Interstitial B in Au [Fm-3m] (under 1 bar each of B2H6 and H2, if no compound forms) was studied in r2SCAN+rVV10 on rescaled r2SCAN geometries (remark: the same calculation in r2SCAN missed its lab check on heats of solution), where its base-10 logarithm of the solid solubility of boron at 100 °C in atoms per matrix atom equals -17.7, its base-10 logarithm of the solid solubility of boron at 400 °C in atoms per matrix atom equals -7.4 and its base-10 logarithm of the solid solubility of boron at 800 °C in atoms per matrix atom equals -2.5.

Within PBEsol on rescaled r2SCAN geometries, boron at an interstitial site in C1 Mo2 [Pbcn, #60] (in 1 bar B$_{2}$H$_{6}$ + 1 bar H$_{2}$, provided no compound precipitates) (remark: not checked against measurements) is found to have a base-10 logarithm of the solid solubility of boron at 100 °C in atoms per matrix atom of -2.7.